Computed values

## NpPd2Si2 (#139), (100) surface, 4.0 Å film
DFT-LDA results
remark: not the ground state
density of states within about 0.2 eV of the Fermi level: 2.284 states/eV per atom
spin polarisation near the Fermi level: 71.24 %
largest spin moment on one atom: 3.606 μB

## Ti2Ge (#139), (001) surface, 14.3 Å film
GGA-PBEsol results
density of states within about 0.2 eV of the Fermi level: 1.163 states/eV per atom

## Ni6SnTe2 (#107), (100) surface, 3.7 Å film
r²SCAN results
density of states within about 0.2 eV of the Fermi level: 1.126 states/eV per atom

## HfTi7N4 (#44), (010) surface, 6.9 Å film
r²SCAN results
density of states within about 0.2 eV of the Fermi level: 0.738 states/eV per atom

## TiNi5Cu2 (#139), (100) surface, 9.0 Å film
v2-sregTM results
density of states within about 0.2 eV of the Fermi level: 0.797 states/eV per atom

## HfZr2Cu (#123), (110) surface, 6.7 Å film
mBEEF results
density of states within about 0.2 eV of the Fermi level: 1.419 states/eV per atom

## ZrPdSn (#62), (010) surface, 6.8 Å film
r²SCAN results
density of states within about 0.2 eV of the Fermi level: 0.879 states/eV per atom

## W3RuIr2 (P4/mmm), (101) surface, 5.4 Å film
TM results
density of states within about 0.2 eV of the Fermi level: 0.829 states/eV per atom

## SrCaPtAl (#160)
r²SCAN+SOC results
density of states within about 0.2 eV of the Fermi level: 0.736 states/eV per atom
mean Fermi velocity: 4.369 10⁵ m/s

## VPd5 (#65), (010) surface, 17.1 Å film
HSE results
density of states within about 0.2 eV of the Fermi level: 0.493 states/eV per atom
spin polarisation near the Fermi level: 31.25 %
largest spin moment on one atom: 1.991 μB

## SbSe2 (#166), nanosheet, 2 layers
HSE06+D3(BJ) results
density of states within about 0.2 eV of the Fermi level: 0.583 states/eV per atom

## CoNi2Sn4 (#12), (110) surface, 11.3 Å film
r²SCAN+rVV10 results
density of states within about 0.2 eV of the Fermi level: 0.607 states/eV per atom